First-principles data

Task: estimate the PW91 result for a neutral vacant phosphorus site (site 6 of 6) in β-P4Ru (supercell size: 30 atoms) (remark: doubtful).
Answer: net spin moment of the cell 0.331 μB and largest spin moment on one atom 0.141 μB

Q: What does r2SCAN meta-GGA give for Pt substituting for Cu in CuAlSSe (R3m) (14.3% Pt)?
A: The computed widest gap near the Fermi level is 0.415 eV and the computed gap between filled and empty levels is 0.000 eV.

Q: What does r2SCAN meta-GGA give for a neutral Ge vacancy in Ge2SiN4 (I-42d) (28-atom cell)?
A: The mean outward shift of the defect site's first shell of neighbours is 0.062 Å and the largest shift of a host atom is 0.107 Å.

Q: What does RPBE give for Nb substituting for W in RuWO5 (Pmma) (1 in 4)?
A: The density of states within about 0.4 eV of the Fermi level is 0.211 states/eV per atom.

Q: What does EAM (force field) give for MoTaW3 (Fmm2)?
A: The lowest optical phonon at the zone centre (negative if imaginary) is 69.37 cm⁻¹.

Q: What does GGA-PBEsol give for Ge substituting for Al (next to 8 Al, 2 Nb and 2 Ta) in TaNbAl6 (C2/m) (8.33% Ge)?
A: The density of states within about 0.4 eV of the Fermi level is 0.272 states/eV per atom.

Q: What does GGA-PBE give for a neutral vacant molybdenum site in C2MoTa (P-6m2) (36 atoms per supercell, pure elements as reference)?
A: The formation energy is 5.62 eV.

Q: What does GGA-PBEsol give for a tantalum-for-niobium substitution in Cu3NbSe4 (P-42m) (-3% biaxial strain in the (001) plane (indexed on the ordered cell), 1 in 4)?
A: The substitution energy is 0.12 eV.